Calculated properties

* Ba3SnO5 (space group P-43m): MACE-MPA-0 (machine-learned potential) heat of formation -2.43 eV atom⁻¹
* BaMg2P2O8 (space group P-3): DFT-LDA (remark: doubtful: it includes the strain energy of another functional's geometry) heat of formation -2.97 eV atom⁻¹
* InGa4As3Bi2 (space group R3m): SOGGA (remark: doubtful: it includes the strain energy of another functional's geometry) heat of formation -0.05 eV atom⁻¹
* W2RuPt2Si4 (space group P3m1): HSE06 hybrid DFT heat of formation -0.20 eV atom⁻¹
* Ta8CP3 (space group P422): DFT (PBEsol) heat of formation -0.52 eV atom⁻¹
* Ru2PtAgAl6 (space group Amm2): DFT (PBEsol) heat of formation -0.59 eV atom⁻¹
* InAl2P2As (space group P3m1): r2SCAN meta-GGA heat of formation -0.55 eV atom⁻¹
* PbSnZnSe3 (space group Imm2): HSE06 hybrid DFT (remark: doubtful: it includes the strain energy of another functional's geometry) heat of formation -0.47 eV atom⁻¹
* γ′-Ni3Al: r2SCAN meta-GGA heat of formation -0.43 eV atom⁻¹; vs experiment: formation enthalpy = -150.8 kJ/mol (298 K)
* Mg4Cu2S5O (space group C2/m): DFT (PBEsol) heat of formation -0.97 eV atom⁻¹
* Rb2MgH4 (space group I4/mmm): MACE-MPA-0 (machine-learned potential) heat of formation -0.28 eV atom⁻¹
* TaNb5As6 (space group Amm2): DFT (PBEsol) heat of formation -0.72 eV atom⁻¹
* LaCrH6 (space group R-3m): HSE06 hybrid DFT (remark: not the ground state) heat of formation -0.31 eV atom⁻¹
* Ti2Ir6B (space group Fm-3m): AM05 (remark: doubtful: it includes the strain energy of another functional's geometry) heat of formation -0.69 eV atom⁻¹
* Fe2Pt7 (space group Fmmm): HSE06 hybrid DFT heat of formation -0.41 eV atom⁻¹
* β1-K2ThF6: r2SCAN meta-GGA heat of formation -3.89 eV atom⁻¹
* TlAuSe (space group Cmcm): DFT-LDA heat of formation -0.11 eV atom⁻¹
* Ca2RuCuO6 (space group R3): DFT (PBEsol) heat of formation -1.78 eV atom⁻¹
* TiCo2PdSi4 (space group Pm): SevenNet-0 (machine-learned potential) heat of formation -0.53 eV atom⁻¹
* Ti5FeZn4 (space group P4/mmm): SevenNet-l3i5 (machine-learned potential) (remark: doubtful: it relaxed to a cell whose proportions differ from the given one's by over 8%) heat of formation -0.30 eV atom⁻¹
* K2CdSi (space group Cmcm): DFT (PBEsol) heat of formation -0.02 eV atom⁻¹
* MoRuGe (space group P-6m2): RPA@r²SCAN heat of formation -0.16 eV atom⁻¹
* RbGaAsH (space group P63mc): DFT (PBEsol) heat of formation -0.36 eV atom⁻¹
* Sc2RhCoGa4 (space group Amm2): MACE-MPA-0 (machine-learned potential) heat of formation -0.67 eV atom⁻¹